Simulation summary

crystal & symmetry & method & result \\
\hline
LaIn$_{2}$Bi$_{2}$ & Cmcm & r²SCAN+rVV10 & mean atoms-in-molecules (AIM) charge on La 1.42 e; mean atoms-in-molecules (AIM) charge on In -0.01 e; mean atoms-in-molecules (AIM) charge on Bi -0.71 e \\
La$_{2}$MgPd$_{4}$Ge$_{3}$ & P$\bar{4}$m2 & DFT-r2SCAN & mean atoms-in-molecules (AIM) charge on La 1.58 e; mean atoms-in-molecules (AIM) charge on Mg 1.51 e; mean atoms-in-molecules (AIM) charge on Pd -0.99 e; mean atoms-in-molecules (AIM) charge on Ge -0.24 e \\
C$_{5}$H$_{7}$N$_{3}$O$_{2}$ & P2$_{1}$/c & r²SCAN+rVV10 & mean atoms-in-molecules (AIM) charge on C 0.68 e; mean atoms-in-molecules (AIM) charge on H 0.09 e; mean atoms-in-molecules (AIM) charge on O -1.19 e; mean atoms-in-molecules (AIM) charge on N -0.55 e \\
AgTiTeO$_{6}$ & C2/c & DFT-r2SCAN & mean atoms-in-molecules (AIM) charge on Ag 1.15 e; mean atoms-in-molecules (AIM) charge on Ti 2.35 e; mean atoms-in-molecules (AIM) charge on Te 3.43 e; mean atoms-in-molecules (AIM) charge on O -1.16 e \\
MnPd8Bi2 & Immm & DFT-r2SCAN & mean atoms-in-molecules (AIM) charge on Mn 0.96 e; mean atoms-in-molecules (AIM) charge on Pd -0.27 e; mean atoms-in-molecules (AIM) charge on Bi 0.61 e \\
Zr$_{5}$TaC$_{6}$ & C2/m & DFT-r2SCAN & mean atoms-in-molecules (AIM) charge on Zr 2.00 e; mean atoms-in-molecules (AIM) charge on Ta 2.05 e; mean atoms-in-molecules (AIM) charge on C -2.01 e \\
scandium oxysulfide & P6$_{3}$/mmc & DFT-r2SCAN & mean atoms-in-molecules (AIM) charge on Sc 2.03 e; mean atoms-in-molecules (AIM) charge on O -1.36 e; mean atoms-in-molecules (AIM) charge on S -1.33 e \\
LaYPdGa & Amm2 & DFT-r2SCAN & mean atoms-in-molecules (AIM) charge on La 1.28 e; mean atoms-in-molecules (AIM) charge on Y 1.56 e; mean atoms-in-molecules (AIM) charge on Pd -1.62 e; mean atoms-in-molecules (AIM) charge on Ga -1.22 e \\
Sr$_{2}$Mg(OH)$_{6}$ & P2$_{1}$/c & DFT-r2SCAN & mean atoms-in-molecules (AIM) charge on Sr 1.65 e; mean atoms-in-molecules (AIM) charge on Mg 1.76 e; mean atoms-in-molecules (AIM) charge on O -1.39 e; mean atoms-in-molecules (AIM) charge on H 0.55 e \\
Zr$_{6}$RuIn$_{2}$ & P$\bar{6}$2m & DFT-r2SCAN & mean atoms-in-molecules (AIM) charge on Zr 0.94 e; mean atoms-in-molecules (AIM) charge on Ru -2.42 e; mean atoms-in-molecules (AIM) charge on In -1.60 e \\
beta-Mo$_{8}$O$_{23}$ & - & r²SCAN+U & mean atoms-in-molecules (AIM) charge on Mo 2.85 e; mean atoms-in-molecules (AIM) charge on O -0.99 e \\
Ti2In2C & R-3m & DFT-r2SCAN & mean atoms-in-molecules (AIM) charge on Ti 1.48 e; mean atoms-in-molecules (AIM) charge on In -0.40 e; mean atoms-in-molecules (AIM) charge on C -2.15 e \\
aluminum vanadate & Pnc2 & DFT-r2SCAN & mean atoms-in-molecules (AIM) charge on Al 2.60 e; mean atoms-in-molecules (AIM) charge on V 2.37 e; mean atoms-in-molecules (AIM) charge on O -1.24 e \\
MgIrGa & P-6m2 & DFT-r2SCAN & mean atoms-in-molecules (AIM) charge on Mg 1.63 e; mean atoms-in-molecules (AIM) charge on Ir -1.76 e; mean atoms-in-molecules (AIM) charge on Ga 0.13 e \\
Sr$_{2}$Ca$_{2}$Mg$_{3}$ & Cmmm & DFT-r2SCAN & mean atoms-in-molecules (AIM) charge on Sr 1.12 e; mean atoms-in-molecules (AIM) charge on Ca 0.93 e; mean atoms-in-molecules (AIM) charge on Mg -1.37 e \\
Nb$_{3}$WSe$_{8}$ & Cm & r²SCAN+rVV10 & mean atoms-in-molecules (AIM) charge on Nb 1.51 e; mean atoms-in-molecules (AIM) charge on W 1.18 e; mean atoms-in-molecules (AIM) charge on Se -0.72 e \\
ZrMo2B4 & Immm & DFT-r2SCAN & mean atoms-in-molecules (AIM) charge on Zr 1.67 e; mean atoms-in-molecules (AIM) charge on Mo 0.75 e; mean atoms-in-molecules (AIM) charge on B -0.79 e \\
TiCo4Al5 & P4/mmm & DFT-r2SCAN & mean atoms-in-molecules (AIM) charge on Ti 0.74 e; mean atoms-in-molecules (AIM) charge on Co -2.13 e; mean atoms-in-molecules (AIM) charge on Al 1.56 e \\
KIn(BF$_{4}$)$_{2}$ & P$\bar{3}$ & DFT-r2SCAN & mean atoms-in-molecules (AIM) charge on K 0.93 e; mean atoms-in-molecules (AIM) charge on In 0.98 e; mean atoms-in-molecules (AIM) charge on B 2.52 e; mean atoms-in-molecules (AIM) charge on F -0.87 e \\
Rb$_{4}$TlSbCl$_{12}$ & P4/mmm & r²SCAN+rVV10 & mean atoms-in-molecules (AIM) charge on Rb 0.88 e; mean atoms-in-molecules (AIM) charge on Tl 1.37 e; mean atoms-in-molecules (AIM) charge on Sb 2.33 e; mean atoms-in-molecules (AIM) charge on Cl -0.60 e \\
ZnInSbF$_{6}$ & P3 & r²SCAN+rVV10 & mean atoms-in-molecules (AIM) charge on Zn 1.51 e; mean atoms-in-molecules (AIM) charge on In 0.97 e; mean atoms-in-molecules (AIM) charge on Sb 2.22 e; mean atoms-in-molecules (AIM) charge on F -0.78 e \\
Rb2BeTiSe4 & Fddd & r²SCAN+rVV10 & mean atoms-in-molecules (AIM) charge on Rb 0.83 e; mean atoms-in-molecules (AIM) charge on Be 1.62 e; mean atoms-in-molecules (AIM) charge on Ti 1.64 e; mean atoms-in-molecules (AIM) charge on Se -1.23 e \\
CsCuSb$_{2}$Cl$_{8}$ & P$\bar{1}$ & r²SCAN+rVV10 & mean atoms-in-molecules (AIM) charge on Cs 0.89 e; mean atoms-in-molecules (AIM) charge on Cu 0.61 e; mean atoms-in-molecules (AIM) charge on Sb 1.65 e; mean atoms-in-molecules (AIM) charge on Cl -0.60 e \\
NaAg(CN)$_{2}$ & C2/c & DFT-r2SCAN & mean atoms-in-molecules (AIM) charge on Na 0.90 e; mean atoms-in-molecules (AIM) charge on Ag 0.44 e; mean atoms-in-molecules (AIM) charge on C 0.86 e; mean atoms-in-molecules (AIM) charge on N -1.53 e \\
BaBeNpS4 & P21/m & DFT-r2SCAN & mean atoms-in-molecules (AIM) charge on Ba 1.53 e; mean atoms-in-molecules (AIM) charge on Be 1.67 e; mean atoms-in-molecules (AIM) charge on Np 2.08 e; mean atoms-in-molecules (AIM) charge on S -1.32 e \\
YMg$_{7}$Cu$_{5}$ & Imm2 & DFT-r2SCAN & mean atoms-in-molecules (AIM) charge on Y 1.42 e; mean atoms-in-molecules (AIM) charge on Mg 1.28 e; mean atoms-in-molecules (AIM) charge on Cu -2.07 e \\
Na$_{2}$LiTiF$_{6}$ & P2$_{1}$/c & r²SCAN+U & mean atoms-in-molecules (AIM) charge on Na 0.91 e; mean atoms-in-molecules (AIM) charge on Li 0.92 e; mean atoms-in-molecules (AIM) charge on Ti 2.18 e; mean atoms-in-molecules (AIM) charge on F -0.82 e \\
CeLi8Se6 & #148 & DFT-r2SCAN & mean atoms-in-molecules (AIM) charge on Li 0.89 e; mean atoms-in-molecules (AIM) charge on Ce 1.87 e; mean atoms-in-molecules (AIM) charge on Se -1.49 e \\
Cs$_{3}$MoCl$_{6}$ & P$\bar{3}$1c & r²SCAN+U+rVV10 & mean atoms-in-molecules (AIM) charge on Cs 0.88 e; mean atoms-in-molecules (AIM) charge on Mo 1.76 e; mean atoms-in-molecules (AIM) charge on Cl -0.73 e \\
Ca2Ir2Zn3Sn & Cm & DFT-r2SCAN & mean atoms-in-molecules (AIM) charge on Ca 1.39 e; mean atoms-in-molecules (AIM) charge on Ir -1.53 e; mean atoms-in-molecules (AIM) charge on Zn 0.06 e; mean atoms-in-molecules (AIM) charge on Sn 0.11 e \\
La$_{3}$Au$_{2}$Ge$_{2}$ & C2/m & DFT-r2SCAN & mean atoms-in-molecules (AIM) charge on La 1.50 e; mean atoms-in-molecules (AIM) charge on Au -1.07 e; mean atoms-in-molecules (AIM) charge on Ge -1.17 e \\
MgIn$_{5}$ & P4/mmm & DFT-r2SCAN & mean atoms-in-molecules (AIM) charge on Mg 1.37 e; mean atoms-in-molecules (AIM) charge on In -0.27 e \\